DFT results

When a B atom occupying a P lattice site in cubic AlP (charge state 0, 2 unpaired spins, defect concentration 1e20 cm⁻³) is calculated with PBEsol (partly with r²SCAN force constants) + T-matrix and Boltzmann transport (remark: the same calculation in r2SCAN missed its lab check; leaves out scattering by the defect's spin or reorientation; rough, as its electronic state depends on the k-points), the average inverse relaxation time for phonon-defect scattering at 1 THz is 1.3 ns⁻¹, the average inverse relaxation time for phonon-defect scattering at 1.5 THz is 12 ns⁻¹, the average inverse relaxation time for phonon-defect scattering at 2 THz is 94 ns⁻¹, the average inverse relaxation time for phonon-defect scattering at 3 THz is 100 ns⁻¹, the average inverse relaxation time for phonon-defect scattering at 4 THz is 87 ns⁻¹ and the average inverse relaxation time for phonon-defect scattering at 6 THz is 79 ns⁻¹.
When the gas-phase dissociation MnCp(CO)2(CNMe)⁺ → Mn(CO)2(CNMe)⁺ + Cp (CNMe: methyl isocyanide) is calculated with ωB97M-V//ωB97X-D3(BJ) (remark: not checked against measurements; the double hybrid and the other functionals disagree), the energy of dissociation at 0 K is 3.33 eV.
We ran HSE06 ΔSCF on r²SCAN+rVV10 geometries on an F atom (bonded to Hf, and to Ti of the surface; one of 3 alike) of intact adsorbed HfF4 on hydroxyl-covered anatase TiO2(001) with a terminal OH density of 4.7 × 10¹⁴ cm⁻² (adsorbate coverage of 0.78 per nm²) (remark: its lab check passed, but had no case like this; the real surface's full reconstruction is left out) and found that its binding energy E_b of the fluorine 1s level with respect to the vacuum level of the surface without adsorbates (calibrated to one measured line) is 690.43 eV.
When a zero-bias junction of FE HfO2(001) (Pca2_1) with Ti-terminated TiN(111) on both sides (8 cation planes thick, rock-salt TiN strained to fit the film, abrupt single-domain model, polarization counted from cubic fluorite, with 1/2 O added for each outermost cation at its top interface, polarized toward the top interface) is calculated with PBEsol on r²SCAN+rVV10 geometries (remark: the same calculation in HSE06 missed its lab check), the n-type SBH (polarization away from the interface) is 0.90 eV, the electron Schottky barrier height with polarization pointing toward the interface is 0.78 eV, the Φ_p (P pointing away from the interface) is 3.48 eV and the hole Schottky barrier height with polarization pointing toward the interface is 3.59 eV.
When F at the Cu(111)‖3C-SiC(111) coincidence interface, SiC being Si-terminated (most stable interstitial site, one solute atom per 0.72 nm², matched at 13:9 surface cells, rotated by 13.9°, SiC strained by -1.4% and -1.4%) is calculated with r²SCAN (remark: not checked against measurements; an idealized interface, with no sites tried inside the SiC), the segregation energy relative to a substitutional site in bulk Cu (negative = favorable segregation) is -1.39 eV.
When a Fe atom occupying a C lattice site in 3C-SiC (charge state +3, 3 unpaired electrons, off-site Fe resembling a vacancy-interstitial pair, free-carrier scattering neglected, defect concentration 1 × 10²⁰ cm⁻³) is calculated with r²SCAN + T-matrix and Boltzmann transport (remark: this method missed its lab check on dopants that give free carriers; leaves out scattering by the defect's spin or reorientation), the mean inverse phonon lifetime at 2 THz from the defect mass difference alone is 0.18 ns⁻¹, the mean inverse phonon lifetime at 3 THz from the defect mass difference alone is 1.1 ns⁻¹, the mean inverse phonon lifetime at 4 THz from the defect mass difference alone is 4.6 ns⁻¹, the mean inverse phonon lifetime at 6 THz from the defect mass difference alone is 60 ns⁻¹, the mean inverse phonon lifetime at 8 THz from the defect mass difference alone is 120 ns⁻¹ and the mean inverse phonon lifetime at 12 THz from the defect mass difference alone is 46 ns⁻¹.
When CH3O on the (110) surface of molybdenum precovered with 5.3 chlorine atoms per nm² (slab area 1.12 × 10⁻¹⁴ cm² per cell) is calculated with rev-vdW-DF2, the net adsorbate charge (Bader partitioning of the electron density) is -0.57 e, the work function shift upon adsorption is -0.39 eV and the maximum harmonic vibrational wavenumber of the adsorbate is 3028 1/cm.
We ran r²SCAN+rVV10 on isolated Ir_ad on Al(111) (biaxial tension, ε = 1.5%) (remark: this method missed its lab check on metal adatoms; one such structure, met by chance) and found that its atomic adsorption energy with respect to the isolated atom, once incorporated into or reconstructing the surface is -8.720 eV.
When atomic H adsorbate on Si-terminated tetragonal WSi2(112) with a preadsorbed CH density of 4.8 per nm² (slab area 1.24 × 10⁻¹⁴ cm² per cell) is calculated with rev-vdW-DF2 (remark: the surface itself rearranges), the net adsorbate charge (Bader partitioning of the electron density) is -0.64 e, the work function shift upon adsorption is 0.02 eV and the maximum harmonic vibrational wavenumber of the adsorbate is 1986 1/cm.
When the gas-phase ligand exchange via proton transfer InF3 + (CH3)3CNH2 → In((CH3)3CNH)F2 + HF is calculated with collision-limit rate theory on ωB97M-V//ωB97X-D3(BJ) (remark: this method missed its lab check on rates; no saddle was found, and the real rate may be far lower; the pair may be trapped as a complex), the base-10 logarithm of an upper bound on the probability of reaction per collision (100 °C, high-pressure limit) is -3.2, the base-10 logarithm of an upper bound on the probability of reaction per collision (200 °C, high-pressure limit) is -2.7, the base-10 logarithm of an upper bound on the probability of reaction per collision (300 °C, high-pressure limit) is -2.5 and the base-10 logarithm of an upper bound on the probability of reaction per collision (400 °C, high-pressure limit) is -2.2.
When the reaction O-H* + SbI3 → O-SbI2* + HI (first ligand exchange) on α-cristobalite SiO2(101) with 4.9 Q3 silanols (single Si-OH) per nm² (slab model with a 1.63 nm² lateral cell) is calculated with r²SCAN+rVV10 (remark: not checked against measurements), the adsorption energy before reaction (negative if bound) is -0.77 eV, the E_rxn (separated products vs. separated reactants) is 0.45 eV, the ΔE_rxn from the separated reactants to the separated products, at the most favourable site found is 0.23 eV, the energy change from separated reactants to products still adsorbed on the surface is 0.03 eV and the desorption energy of the gas-phase product is 0.43 eV.
When the 12 O atoms (those within 4 Å of the defect) at interstitial H (charge -1; as H on metal; nearest metals In at 1.9 Å, In at 2.0 Å, In at 2.8 Å, In at 3.3 Å and In at 3.6 Å) in In2O3 in the amorphous phase is calculated with r²SCAN (remark: not checked against measurements; a learned potential made the glass; usually not the lowest form at this charge; without the cell's charged background, about 0.2 eV higher per unit of positive charge), the average initial-state O 1s core-level binding energy shift relative to the same atoms in the defect-free structure is -0.15 eV.
When an ordered monolayer of the aminosilane C8H21NSi (O-H* + R-SiMe2(NMe2) → O-SiMe2R* + HNMe2, R = butyl) on hydroxylated monoclinic HfO2(-111) with terminal and bridging OH densities of 2.3 and 2.3 nm⁻² respectively (areal density 2.29 nm⁻², 1-molecule supercell) is calculated with rev-vdW-DF2 (remark: not checked against measurements), the SAM formation energy per molecule vs the unfunctionalized surface and gas-phase precursor (negative if exothermic) is -1.18 eV and the ΔE_rxn per unit area (vs uncoated surface + gas, negative if exothermic) is -2.7 eV/nm².
When a Zn atom (bonded to 4 O; 2.82 Å from the defect) at interstitial H (charge -1; as H on metal; nearest metals Zn at 1.7 Å, Zn at 1.8 Å, Zn at 2.8 Å, Zn at 3.3 Å and Zn at 3.4 Å) in amorphous gallium-zinc oxide (1:5 Ga:Zn) is calculated with r²SCAN (remark: such values missed their lab check; a learned potential made the glass; usually not the lowest form at this charge), the electric quadrupole interaction constant C_Q(⁶⁷Zn) is -33.5 MHz and the EFG asymmetry parameter η is 0.47.
We ran DD-PBE0 on HSE06 geometries on a vacancy–vacancy defect pair (v_O–v_O) in zircon (ZrSiO4) (charge -3, spin 1/2, about C1 symmetry, nucleus: Zr with 6 O at 2.13 to 2.72 Å and 1 Zr at 3.09 Å, 3.09 Å from the atom with the most spin) (remark: hardly checked against measurements for such a metal; much of the isotropic part may be the PAW potential's error; the isotropic part is numerically unsure by about 3 MHz; the orbital term is left out, and may be large; the isotropic part lacks core polarization) and found that its isotropic ⁹¹Zr HFCC is -32.3 MHz.
When the step NH3* + Br* → NH2* + HBr* on the C54 TiSi2(131) surface terminated by Si/Ti (setting a < b < c) is calculated with harmonic transition-state theory on optB88-vdW//rev-vdW-DF2 (remark: the same calculation in rev-vdW-DF2 missed its lab check on barriers), the log10 of the forward rate constant in site⁻¹ s⁻¹ at 200 °C and unit coverages is -10.8, the log10 of the forward rate constant in site⁻¹ s⁻¹ at 300 °C and unit coverages is -6.9, the log10 of the forward rate constant in site⁻¹ s⁻¹ at 400 °C and unit coverages is -4.2 and the log10 of the reverse rate coefficient in s⁻¹ per surface site at 300 °C, for unit coverages of the reacting species is 8.6.
We ran r²SCAN on HSE06 geometries on a Mg–In defect pair (Mg_Ga–In_Ga) in wurtzite GaN (charge 0, spin 1/2, about C1 symmetry, nucleus: N with 3 Ga at 1.91 Å and 1 Mg at 2.05 Å, with the most spin) (remark: may not be the lowest state of this charge; the cell is far too small for this state; sensitive to the k-mesh; in a test radical the isotropic part was over 25% off the all-electron value) and found that its isotropic hyperfine parameter A_iso of ¹⁴N is 3.21 MHz and its dipolar hyperfine coupling T of ¹⁴N (A∥ = A_iso + 2T) is 3.04 MHz.
When LiF (Fm-3m, No. 225) (under (001)[110] shear, all other stress components relaxed) is calculated with r²SCAN, the bond distance r_Li–F (bond with the largest elongation, shear strain 17.5%) is 2.084 Å, the bond distance r_Li–F (bond with the largest elongation, shear strain 21%) is 2.130 Å, the bond distance r_Li–F (bond with the largest elongation, shear strain 23.3%) is 2.172 Å, the bond distance r_Li–F (bond with the largest elongation, shear strain 24.5%) is 2.193 Å, the bond distance r_Li–F (bond with the largest elongation, shear strain 26.2%) is 2.228 Å and the bond distance r_Li–F (bond with the largest elongation, shear strain 28%) is 2.270 Å.
When the reaction Ir(EtCp)(chd)* → Ir(chd)* + (EtCp)* on Ir(111) precovered with 5.6 NH per nm² (1.61 nm² cell, chd: 1,3-cyclohexadiene) is calculated with harmonic transition-state theory on r²SCAN+rVV10//rev-vdW-DF2 (remark: the same calculation in rev-vdW-DF2 missed its lab check on clean surfaces' barriers; the layer rearranges into a lower form than its reference; counts from the reactant's rearranged layer; the top may be too high, as its layer is in a higher form than the reactant's; the search may have missed a lower arrangement of the layer; the path may rise further; only an estimate, as no saddle converged; may be too fast, as any rise to the separated fragments isn't counted), the log10(k_f/s⁻¹) at 200 °C is -4.6, the log10(k_f/s⁻¹) at 300 °C is -1.5 and the log10(k_f/s⁻¹) at 400 °C is 0.6.
We ran RPBE on diffusion of the pair of substitutional Sn and a vacancy on Al sites along the Σ3 (112)[1-10] symmetric tilt grain boundary in CsCl-type IrAl (remark: not checked against measurements) and found that its energy of the defect at the boundary minus that of the same defect in bulk IrAl is -0.88 eV.
We ran LAK on r²SCAN geometries on a Zn atom (bonded to 4 O; 3.71 Å from the defect) at an O vacancy (charge +2; the missing O was bonded to 1 In and 3 Zn; nearest metals Zn at 2.2 Å, In at 2.3 Å, Zn at 2.3 Å, Zn at 2.9 Å and Zn at 3.7 Å) in amorphous InGaZnO_x (In/Ga/Zn molar ratio 5/1/6) (remark: such values missed their lab check; a learned potential made the glass; includes a lasting rearrangement of the glass) and found that its electric quadrupole interaction constant C_Q(⁶⁷Zn) is -21.4 MHz.
When the reaction Ti(CH3)2(NH3)Cp2* → Ti(CH3)2Cp2* + NH3* on N/Ti-terminated TiN(100) is calculated with RPBE//rev-vdW-DF2 (remark: this method puts whole depositions too far uphill), the energy change of the surface reaction, each species adsorbed on its own is -0.98 eV.
When an O atom (in C4H13N2OSn; bonded to H and Sn, and to Ga of the surface) of the adsorbed product of the step O-Sn(NMe2)3* + H2O → O-Sn(NMe2)2(OH)* + HNMe2 (earlier: Sn(NMe2)4 binds at O-H and loses NMe2 as HNMe2) on (010) β-Ga2O3 hydroxylated to 5.8 bridging and 5.8 terminal OH/nm² (adsorbate coverage of 0.73 per nm²) is calculated with PBEsol ΔSCF on r²SCAN+rVV10 geometries (remark: its lab check passed, but had no case like this; the product may have lower forms), the binding energy E_b of the oxygen 1s level with respect to the vacuum level of the surface without adsorbates (calibrated to one measured line) is 536.66 eV and the ΔBE(O 1s) vs. the substrate peak is 0.89 eV.
When the reaction SiH2Cl2* → SiHCl2* + H* on Co/Si-terminated CoSi(100) precovered with 3.4 CH2CHCH2 per nm² (1.17 nm² cell) is calculated with harmonic transition-state theory on optB88-vdW//rev-vdW-DF2 (remark: the same calculation in rev-vdW-DF2 missed its lab check on clean surfaces' barriers; the layer rearranges into a higher form than its reference, and a lower one may exist; an adsorbed state may be short-lived; it may split as it lands), the log10(k_f/s⁻¹) at 200 °C is 11.4, the log10(k_f/s⁻¹) at 300 °C is 11.7 and the log10(k_f/s⁻¹) at 400 °C is 12.0.